DFT results

Calculations on the Na(i) defect in Cd2 Hg2 Mg1 Te5 [No. 119] with r²SCAN+rVV10 yield a volume change on inserting one Na atom of 24.2 Å3 and a ΔM_tot of the cell on adding one Na atom of 0.00 μ_B.

Calculations on Mn1 Se1 Te4 Zn4 [No. 82] with HSE06 yield a calculated E_g (direct) of 2.44 eV.

With DD-RSH-CAM with spin-orbit coupling, we obtain for Cd1 Mo1 O6 Te1 [No. 113] a calculated energy by which the lowest direct gap exceeds the band gap with the DD-RSH-CAM functional of 0.12 eV.

With r²SCAN+rVV10, we obtain for BiZrO4 [P-1] a calculated band-gap energy of 1.30 eV.

With r²SCAN, we obtain for Dy2 Ir2 Sn1 [No. 15] a formation enthalpy of -0.94 eV atom⁻¹.

Calculations on Ag1 Al1 Pr1 [No. 62] with r²SCAN yield a shear elastic modulus of 27 GPa and an elastic modulus (E) of 70 GPa.

With r²SCAN+rVV10, we obtain for a P4 Si1 Sn1 Zn2(110) slab [No. 82] a specific surface energy of 1.04 J m⁻².

With r²SCAN+rVV10, we obtain for the H(i) defect in ordered InAs0.75P0.25 [No. 215] (remark: may include the filling of a band) a binding energy (BE) of one additional H atom of -1.48 eV.